First-principles data

tetragonal Sc₂ZnAl in P4/mmm by MACE-MPA-0 (machine-learned potential) → frequency of the lowest Γ-point optical mode (negative values denote imaginary frequencies) 137.2 cm^-1
cubic Ba₂IrPdO₆ in Fm3̄m by CHGNet 0.3.0 (machine-learned potential) → frequency of the lowest Γ-point optical mode (negative values denote imaginary frequencies) -152.8 cm^-1
trigonal Ta₃Ru₂CN₄ in P3m1 by PET-OMat-S (machine-learned potential) → frequency of the lowest Γ-point optical mode (negative values denote imaginary frequencies) -121.3 cm^-1
monoclinic ordered Hf₀.₅Zr₀.₅GeO₄ in Cm by SevenNet-0 (machine-learned potential) → frequency of the lowest Γ-point optical mode (negative values denote imaginary frequencies) 79.48 cm^-1
Cu9NTe3 in Pm-3m by PET-MAD-S 1.6 (machine-learned potential) → frequency of the lowest Γ-point optical mode (negative values denote imaginary frequencies) -70.10 cm^-1
orthorhombic CoNi₂ in Cmcm by MACE-MPA-0 (machine-learned potential) → frequency of the lowest Γ-point optical mode (negative values denote imaginary frequencies) 171.9 cm^-1
cubic Pd₇Cu in Fm3̄m by GFN1-xTB (tight binding) → frequency of the lowest Γ-point optical mode (negative values denote imaginary frequencies) 80.50 cm^-1
trigonal WTi₂SiC₄ in P3m1 by PET-OMat-S (machine-learned potential) → frequency of the lowest Γ-point optical mode (negative values denote imaginary frequencies) 82.20 cm^-1
orthorhombic PdPt₅B₂ in Immm by MACE-MPA-0 (machine-learned potential) → frequency of the lowest Γ-point optical mode (negative values denote imaginary frequencies) 42.66 cm^-1
tetragonal TaTi₆ in I4/mmm by PET-MAD-S 1.6 (machine-learned potential) → frequency of the lowest Γ-point optical mode (negative values denote imaginary frequencies) 70.02 cm^-1
hexagonal CdAl₂C in P6₃/mmc by MACE-MPA-0 (machine-learned potential) → frequency of the lowest Γ-point optical mode (negative values denote imaginary frequencies) 37.59 cm^-1
hexagonal MnCoGe in P6̄2m by PBEsol → frequency of the lowest Γ-point optical mode (negative values denote imaginary frequencies) 84.06 cm^-1
orthorhombic Co₄AgNiAl₂ in Cmmm by MACE-MPA-0 (machine-learned potential) → frequency of the lowest Γ-point optical mode (negative values denote imaginary frequencies) -33.92 cm^-1
tetragonal TiPd₅Si in P4/mmm by PET-OMat-S (machine-learned potential) → frequency of the lowest Γ-point optical mode (negative values denote imaginary frequencies) 101.0 cm^-1
monoclinic HfSiGe₂O₈ in C2/m by MACE-MPA-0 (machine-learned potential) → frequency of the lowest Γ-point optical mode (negative values denote imaginary frequencies) 96.95 cm^-1
orthorhombic ordered Cu₂Cd₀.₅Hg₀.₅Br₄ in Amm2 by PBEsol → frequency of the lowest Γ-point optical mode (negative values denote imaginary frequencies) 22.09 cm^-1, strong-absorption onset (α = 10 μm⁻¹) 1.750 eV, reflectance R at λ = 589 nm 15.80 %, refractive index at a wavelength of 589 nm 2.141, extinction coefficient at 589 nm 0.553, refractive index at a wavelength of 193 nm 2.317
tetragonal MgZrAu in P4/nmm by PET-OMat-S (machine-learned potential) → frequency of the lowest Γ-point optical mode (negative values denote imaginary frequencies) 55.56 cm^-1
BaAuSeF in P4/nmm by PBEsol → frequency of the lowest Γ-point optical mode (negative values denote imaginary frequencies) -56.60 cm^-1
orthorhombic Fe₅PtNi₆ in Cmmm by EAM (force field) → frequency of the lowest Γ-point optical mode (negative values denote imaginary frequencies) 106.2 cm^-1
triclinic GaSbO₄ in P1 by PET-MAD-S 1.6+D3(BJ) (machine-learned potential) → frequency of the lowest Γ-point optical mode (negative values denote imaginary frequencies) 61.19 cm^-1
tetragonal MnNiGa₂ in P4/mmm by PBEsol → frequency of the lowest Γ-point optical mode (negative values denote imaginary frequencies) 142.5 cm^-1
cubic NiO, +1.6% (001) biaxial strain, out-of-plane dimension fixed by SevenNet-0 (machine-learned potential) (remark: not the ground state) → frequency of the lowest Γ-point optical mode (negative values denote imaginary frequencies) 251.3 cm^-1
hexagonal Mn₅Au in P6̄2m by PBEsol → frequency of the lowest Γ-point optical mode (negative values denote imaginary frequencies) 137.2 cm^-1
MgMn3SeSTe2 in Cm by MACE-MPA-0 (machine-learned potential) → frequency of the lowest Γ-point optical mode (negative values denote imaginary frequencies) 46.48 cm^-1